First-principles data

[r2SCAN+rVV10] NbNi2Si2 (I4/mmm), neutral Nb-on-Ni antisite, 25-atom cell, from the pure elements: ΔE_f = 2.7 eV
[HSE06 hybrid DFT] Al7P5As2 (No. 160), Al_i (q = 0), 56-atom cell, μ_i = μ_i(pure element) (remark: doubtful: it includes the strain energy of another functional's geometry): ΔE_f = 4.4 eV
[r2SCAN meta-GGA] Cm3CdO4 (R-3m), neutral Cm-on-Cd antisite, 32-atom cell, from the pure elements (remark: doubtful: it includes the strain energy of another functional's geometry): ΔE_f = -3.7 eV
[MACE-MPA-0 (machine-learned potential)] MgTiCu4 (No. 216), Va_Mg (q = 0), 24-atom cell, μ_i = μ_i(pure element): ΔE_f = 1.8 eV
[r2SCAN meta-GGA] LaRhAl11 (No. 2), Va_Al (q = 0) (next to 10 Al), 26-atom cell, μ_i = μ_i(pure element): ΔE_f = 0.2 eV
[r2SCAN meta-GGA] Ag3InTiSe4 (P-43m), neutral Ag vacancy, 36-atom cell, from the pure elements: ΔE_f = 1.0 eV
[r2SCAN meta-GGA] In4PAs2Sb (No. 111), Sb_P (q = 0), 32-atom cell, μ_i = μ_i(pure element): ΔE_f = 0.2 eV
[DFT (PBEsol)] Si4C3Ge (No. 31), Va_Si (q = 0) (next to 3 C), 32-atom cell, μ_i = μ_i(pure element): ΔE_f = 0.9 eV
[DFT (PBEsol)] ZrAg2In (No. 99), Zr_Ag (q = 0) (12-fold site), 32-atom cell, μ_i = μ_i(pure element): ΔE_f = 0.0 eV
[r2SCAN meta-GGA] Ba3CaF8 (I4/mmm), neutral F vacancy, 24-atom cell, from the pure elements: ΔE_f = 6.8 eV
[r2SCAN meta-GGA] Hf2Co6B (No. 123), Va_B (q = 0), 36-atom cell, μ_i = μ_i(pure element): ΔE_f = 1.0 eV
[DFT (PBEsol)] ZrPt5As (P4/mmm), neutral Pt-on-Zr antisite, 28-atom cell, from the pure elements: ΔE_f = 4.1 eV
[HSE06 hybrid DFT] Ti2RhC (No. 166), Va_C (q = 0), 28-atom cell, μ_i = μ_i(pure element) (remark: doubtful: it includes the strain energy of another functional's geometry): ΔE_f = 2.4 eV
[r2SCAN meta-GGA] YSc2GaN4 (No. 160), Y_Sc (q = 0) (site 3 of 4), 48-atom cell, μ_i = μ_i(pure element): ΔE_f = 0.6 eV
[DFT (PBEsol)] Y2ScGaN4 (No. 12), Y_i (q = 0), 32-atom cell, μ_i = μ_i(pure element): ΔE_f = 3.4 eV
[SevenNet-0 (machine-learned potential)] MgAgSn (I4/mmm), neutral Mg vacancy, 30-atom cell, from the pure elements: ΔE_f = 0.7 eV